{"compound": "tetragonal Cs2Mg2BiSb", "space_group": "No. 99", "system": "121Sb Mössbauer spectrum", "method": "r²SCAN+rVV10", "isomer shift against InSb (Sb) [mm/s]": 1.11, "quadrupole coupling (Sb) [mm/s]": 0.43, "field gradient Vzz (Sb) [×10²¹ V/m²]": -0.98, "field gradient's asymmetry (Sb)": 0.00}